At the DFT-HSE06 level, O vacancy close to the GaN(1-100)/SiO2 interface (at a depth of 4.3 Å in amorphous SiO2 from interface 2, 2-fold coordinated by Si) (remark: one site in one model; a metastable level; not converged with the cell's size; this method missed its lab check; includes rebonding) shows an ε_vert(+1→+2) − E_VBM(GaN) of 0.23 eV, an E_rel (q: +1 → +2, after the vertical transition) of 2.57 eV and a configuration coordinate displacement ΔQ for the +2/+1 transition of 9.7 amu^½ Å.